[PET-OMat-S (machine-learned potential)] Mg4Sn3GeAs8 [P1], -1% uniaxial strain along [001]: total energy per atom referenced to zero strain = 0.565 meV atom⁻¹, uniaxial stress (tension positive) = -0.626 GPa
[MACE-MPA-0 (machine-learned potential)] Heusler TiCo2Sn [Fm-3m], +1.5% biaxial strain in the (110) plane: total energy per atom referenced to zero strain = 5.115 meV atom⁻¹, average in-plane normal stress (+ tensile, − compressive) = 3.813 GPa
[rSCAN] TlAlPo2 [I4/mcm], +3% biaxial strain in the (001) plane: total energy per atom referenced to zero strain = 7.415 meV atom⁻¹, average in-plane normal stress (+ tensile, − compressive) = 1.121 GPa
[PET-OMat-S (machine-learned potential)] IrCuZnGa [I-4m2], +2.4% biaxial strain in the (001) plane: total energy per atom referenced to zero strain = 4.695 meV atom⁻¹, average in-plane normal stress (+ tensile, − compressive) = 1.721 GPa
[PET-OMat-S (machine-learned potential)] Sc3Se2S2 [#12], +1% uniaxial deformation along [010]: total energy per atom referenced to zero strain = 0.596 meV atom⁻¹, uniaxial stress (tension positive) = 0.869 GPa
[PET-MAD-S 1.6 (machine-learned potential)] AgPtIr2W4 [#25], biaxially strained by -0.5% in the (001) plane: total energy per atom referenced to zero strain = 1.230 meV atom⁻¹, average in-plane normal stress (+ tensile, − compressive) = -2.631 GPa
[rVV10] C10H12N2O8S2 [#2], biaxially strained by +1% in the (001) plane: total energy per atom referenced to zero strain = 0.111 meV atom⁻¹, average in-plane normal stress (+ tensile, − compressive) = 0.172 GPa
[r2SCAN] WTeO6 [#191], +2.4% equibiaxial strain in (11-20), other strain components zero: total energy per atom referenced to zero strain = 23.62 meV atom⁻¹, average in-plane normal stress (+ tensile, − compressive) = 10.59 GPa
[PET-OMat-S (machine-learned potential)] MgHCl [#194], +2.25% equibiaxial strain in (11-20), other strain components zero: total energy per atom referenced to zero strain = 4.519 meV atom⁻¹, average in-plane normal stress (+ tensile, − compressive) = 1.623 GPa
[rigid-ion Morse (force field)] Li2Si3O7 (lithium trisilicate) [#57], -1.6% uniaxial deformation along [100]: total energy per atom referenced to zero strain = 0.776 meV atom⁻¹, uniaxial stress (tension positive) = -1.264 GPa
[PET-MAD-S 1.6 (machine-learned potential)] Ti3PbO7 [#11], -1% uniaxial deformation along [100]: total energy per atom referenced to zero strain = 0.645 meV atom⁻¹, uniaxial stress (tension positive) = -1.707 GPa
[PET-MAD-S 1.6 (machine-learned potential)] Sn2Au2Ag2SrBaSe8 [#3], biaxially strained by -1% in the (001) plane: total energy per atom referenced to zero strain = 0.811 meV atom⁻¹, average in-plane normal stress (+ tensile, − compressive) = -0.449 GPa
[SevenNet-l3i5 (machine-learned potential)] CoPtFeMn [#44], uniaxial ε_[100] = -3.6%, ε⊥ = 0: total energy per atom referenced to zero strain = 19.49 meV atom⁻¹, uniaxial stress (tension positive) = -15.09 GPa
[MACE-MPA-0 (machine-learned potential)] Ag [Fm-3m], +1.5% biaxial strain in the (111) plane: total energy per atom referenced to zero strain = 3.399 meV atom⁻¹, average in-plane normal stress (+ tensile, − compressive) = 1.917 GPa
[PET-OMat-S (machine-learned potential)] Al2CuNi [#44], +3% equibiaxial strain in (001), other strain components zero: total energy per atom referenced to zero strain = 21.57 meV atom⁻¹, average in-plane normal stress (+ tensile, − compressive) = 8.230 GPa
[PBEsol] antiperovskite Li3SeH, biaxially strained by -0.5% in the (111) plane: total energy per atom referenced to zero strain = 0.304 meV atom⁻¹, average in-plane normal stress (+ tensile, − compressive) = -0.550 GPa